{"compound": "hydroxylated α-quartz SiO₂(10-10) with 7.6 vicinal Si–OH per nm²", "system": "band of the bend of OH bonded to Hf and Si (mixed with the Si-O stretch of O bonded to Hf and Si; the higher in wavenumber of 2 such; one mode per cell) at the reacting site after the step O-H* + HfCl4 → O-HfCl3* + HCl, 1.3 nm² supercell", "method": "DFT-PBEsol", "remark": "not checked against measurements; the product may have lower forms; rough, from few k-points", "infrared intensity (per cell, summed over both in-plane directions) [km/mol]": 210}
{"compound": "β-Si3N4(0001) with 6.0 NH2 and 6.0 NH per nm²", "system": "band of the antisymmetric N-H stretch of weakly hydrogen-bonded NH2 bonded to Hf and Si (the lower in wavenumber of 2 such; one mode per cell) at the reacting site before the step N-HfCl(NH2)2* + NH3 → N-Hf(NH2)3* + HCl (earlier: HfCl4 binds at N-H and loses Cl as HCl, then NH3 replaces the grafted group's Cl with NH2, releasing HCl (twice)), 1.5 nm² cell", "method": "rev-vdW-DF2", "remark": "not checked against measurements", "infrared intensity (per cell, field normal to the surface) [km/mol]": 10}
{"compound": "hydroxylated m-HfO₂(-111) with 2.3 terminal and 2.3 bridging OH groups per nm²", "system": "band of the antisymmetric Hf-O stretch of O bonded to four Hf (one mode per cell) at the reacting site before the step (O)2HfCl2* + H2O → (O)2HfCl(OH)* + HCl (earlier: HfCl4 binds at O-H and loses Cl as HCl, then the grafted group loses Cl as HCl to another O-H), 1.3 nm² supercell", "method": "DFT-PBEsol", "remark": "not checked against measurements; less sure, as it couples to atoms that were held", "infrared intensity (per cell, field normal to the surface) [km/mol]": 1.0}
{"compound": "Ir(111), with a quarter layer of O in fcc hollows (2×2)", "system": "band of the C-C stretch of CH3 bonded to C (mixed with the rock of CH3 bonded to C; bend of CH bonded to two C and Ru; one mode per cell) at the reacting site after the step Ru(EtCp)2 → C14H17Ru* + H* (Ru(EtCp)2 dissociates at a C-H bond of an ethyl's CH3), 1.0 nm² supercell", "method": "rev-vdW-DF2", "remark": "not checked against measurements; the product may have lower forms", "infrared intensity (per cell, field normal to the surface) [km/mol]": 0.0}
{"compound": "H/Si(100)-(2×1) at 1 ML coverage (one H on each dimerized Si)", "system": "band of the C-C stretch of CH bonded to two C (mixed with the Si-C stretch of C bonded to two C and Si; bend of CH bonded to two C; the 4th highest in wavenumber of 4 such; one mode per cell) at the reacting site after the step Si-H* + SiPh(OMe)3 → Si-SiPh(OMe)2* + MeOH, 1.2 nm² supercell", "method": "rev-vdW-DF2", "remark": "not checked against measurements; the product may have lower forms", "infrared intensity (per cell, field normal to the surface) [km/mol]": 6.0}
{"compound": "Ru(0001), with a quarter layer of O in hcp hollows (2×2)", "system": "band of the symmetric N-C stretch of CH3 bonded to N (4 modes per cell) at the reacting site after the step Ti(NMe2)4 → Ti(NMe2)3* + NMe2*, 1.0 nm² cell", "method": "r2SCAN+rVV10", "remark": "not checked against measurements; the product may have lower forms", "infrared intensity (per cell, field normal to the surface) [km/mol]": 41}
{"compound": "Si₀.₅Ge₀.₅(100) in which the dimer Si carries OH and the dimer Ge carries H, alternating sides along the row", "system": "band of the O-H stretch of OH bonded to Si (3 modes per cell) at the reacting site before the step O-H* + SiMe3(NMe2) → O-SiMe3* + HNMe2, 1.2 nm² supercell", "method": "rev-vdW-DF2", "remark": "not checked against measurements; one random arrangement of the alloy", "infrared intensity (per cell, field normal to the surface) [km/mol]": 38}
{"compound": "bare InAs(110)", "system": "band of the umbrella of CH3 bonded to Si (3 modes per cell) at the reacting site after the step SiMe3(NMe2) → SiMe3* + NMe2*, 1.6 nm² supercell", "method": "rev-vdW-DF2", "remark": "not checked against measurements; the product may have lower forms", "infrared intensity (per cell, field normal to the surface) [km/mol]": 8.6}
{"compound": "hydrogen-terminated germanium (111) with one hydrogen atom on every surface atom", "system": "band of the antisymmetric C-H stretch of CH3 bonded to Si (6 modes per cell) at the reacting site after the step Ge-H* + SiMe3(NMe2) → Ge-SiMe3* + HNMe2, 1.2 nm² supercell", "method": "DFT-PBEsol", "remark": "not checked against measurements; the product may have lower forms", "infrared intensity (per cell, field normal to the surface) [km/mol]": 8.3}
{"compound": "a-InGaZnO₄ (6.9 OH/nm²)", "system": "band of the wag of SiH2 bonded to N and O (one mode per cell) at the reacting site before the step O-H* + O-SiH2(NHtBu)* → (O)2SiH2* + tBuNH2 (earlier: SiH2(NHtBu)2 binds at O-H and loses NHtBu as tBuNH2), 1.2 nm² supercell", "method": "DFT-PBEsol", "remark": "not checked against measurements; one small patch, and a learned potential made the glass", "infrared intensity (per cell, field normal to the surface) [km/mol]": 0.5}
{"compound": "bare AlN(10-10)", "system": "band of the symmetric N-C stretch of CH3 bonded to N (the higher in wavenumber of 2 such; 3 modes per cell) at the reacting site after the step Hf(NMe2)4 → Hf(NMe2)3* + NMe2*, 0.9 nm² supercell", "method": "rev-vdW-DF2", "remark": "not checked against measurements; the product may have lower forms", "infrared intensity (per cell, field normal to the surface) [km/mol]": 37}
{"compound": "OH-terminated α-Al₂O₃(0001) with 15.3 bridging OH nm⁻²", "system": "band of the bend of OH bonded to two Al and Ru (mixed with the bend of OH bonded to two Al; the 3rd highest in wavenumber of 3 such; 2 modes per cell) at the reacting site after the step O-H* + RuCp2 → O-Ru(C5H5)* + CpH, 1.4 nm² supercell", "method": "DFT-PBEsol", "remark": "not checked against measurements; the product may have lower forms; rough, from few k-points", "infrared intensity (per cell, summed over both in-plane directions) [km/mol]": 380}
{"compound": "hydroxylated MgO(111), with 13.1 bridging OH per nm²", "system": "band of the O-H stretch of hydrogen-bonded OH bonded to three Mg (the lower in wavenumber of 2 such; one mode per cell) at the reacting site after the step O-H* + Hf(NMe2)4 → O-Hf(NMe2)3* + HNMe2, 0.9 nm² cell", "method": "rev-vdW-DF2", "remark": "not checked against measurements; the product may have lower forms", "infrared intensity (per cell, field normal to the surface) [km/mol]": 160}
{"compound": "pristine Mo(110) slab", "system": "band of the bend of SiH bonded to three Mo (the higher in wavenumber of 2 such; one mode per cell) at the reacting site after the step SiH4 → SiH3* + H*, 1.1 nm² supercell", "method": "r2SCAN+rVV10", "remark": "not checked against measurements; the product may have lower forms", "infrared intensity (per cell, field normal to the surface) [km/mol]": 0.0}
{"compound": "pristine Pt(111) slab", "system": "band of the Hf-Cl stretch of Cl bonded to Hf (2 modes per cell) at the reacting site after the step HfCl4 → HfCl3* + Cl*, 1.1 nm² supercell", "method": "r2SCAN+rVV10", "remark": "not checked against measurements; the product may have lower forms", "infrared intensity (per cell, field normal to the surface) [km/mol]": 20}
{"compound": "hydroxylated bixbyite-type Y₂O₃(111) (3.1 bridging OH nm⁻²)", "system": "band of the bend of OH bonded to three Y (the higher in wavenumber of 2 such; one mode per cell) at the reacting site before the step O-H* + SiMe3(NMe2) → O-SiMe3* + HNMe2, 1.9 nm² supercell", "method": "DFT-PBEsol", "remark": "not checked against measurements; rough, from few k-points", "infrared intensity (per cell, summed over both in-plane directions) [km/mol]": 110}
{"compound": "ZB ZnS(110) at a coverage of 1 H₂S per top-layer Zn (2/3 as H₂S*, 1/3 as SH* + H*)", "system": "band of the bend of SH bonded to Hf and Zn (the 3rd highest in wavenumber of 4 such; one mode per cell) at the reacting site after the step S-H* + HfCl4 → S-HfCl3* + HCl, 1.2 nm² supercell", "method": "DFT-PBEsol", "remark": "not checked against measurements; the product may have lower forms; rough, from few k-points", "infrared intensity (per cell, summed over both in-plane directions) [km/mol]": 16}
{"compound": "pristine W(110) slab", "system": "band of the up-and-down vibration of H bonded to three W (mixed with the in-plane vibration of H bonded to three W; one mode per cell) at the reacting site after the step EtSH → SEt* + H* (EtSH dissociates at a bond to H), 1.1 nm² supercell", "method": "DFT-PBEsol", "remark": "not checked against measurements; the product may have lower forms", "infrared intensity (per cell, field normal to the surface) [km/mol]": 0.0}
{"compound": "bare Co(0001)", "system": "band of the Mo-Cl stretch of Cl bonded to Mo (one mode per cell) at the reacting site after the step MoO2Cl2 → MoO2Cl* + Cl*, 0.8 nm² cell", "method": "rev-vdW-DF2", "remark": "not checked against measurements; the product may have lower forms", "infrared intensity (per cell, field normal to the surface) [km/mol]": 27}
{"compound": "pristine Al(111) slab", "system": "band of the umbrella of CH3 bonded to Si (3 modes per cell) at the reacting site before the step SiMe3* → SiMe2* + Me* (earlier: SiMe3(NMe2) dissociates at its bond to NMe2), 1.1 nm² supercell", "method": "DFT-PBEsol", "remark": "not checked against measurements", "infrared intensity (per cell, field normal to the surface) [km/mol]": 6.9}
{"compound": "otherwise clean Si0.25Ge0.75(001)-2×1", "system": "band of the bend of SiH bonded to two Ge and Si (the higher in wavenumber of 2 such; one mode per cell) at the reacting site before the step Cl* + H* → HCl(g) (at neighbouring atoms of two dimers in one row (Si-Cl and Si-H)), 2.5 nm² supercell", "method": "r2SCAN+rVV10", "remark": "not checked against measurements", "infrared intensity (per cell, field normal to the surface) [km/mol]": 0.0}
{"compound": "bare Rh(111)", "system": "band of the Rh-Si stretch of Si bonded to three C and Rh (mixed with the skeletal bend at Si bonded to three C and Rh; one mode per cell) at the reacting site after the step SiMe3(NMe2) → SiMe3* + NMe2*, 1.0 nm² cell", "method": "r2SCAN+rVV10", "remark": "not checked against measurements; the product may have lower forms", "infrared intensity (per cell, field normal to the surface) [km/mol]": 3.9}